Simulation summary

Compound	Symmetry	Theory	Remark	Formation energy from the elements [eV per atom]
Ga3InAs2P2	Pmm2	SCAN	doubtful: it includes the strain energy of another functional's geometry	-0.38
Cu2MgGeSe4	I-42m	rSCAN	doubtful: it includes the strain energy of another functional's geometry	-0.58
CrP2Se6	R3	TM	doubtful: it includes the strain energy of another functional's geometry	-0.20
BiTiSrNaO6	F-43m	rMS-RPBEl	-	-1.92